## barium orthosilicate (Ba₂SiO₄) (Fddd)
r2SCAN+rVV10 results
formation energy from the elements: -3.22 eV per atom
measured: Ba2SiO4 (Pnma): formation enthalpy -549.03 kcal/mol (298 K)

## CN2OS2 (P212121)
rVV10 results
formation energy from the elements: 0.09 eV per atom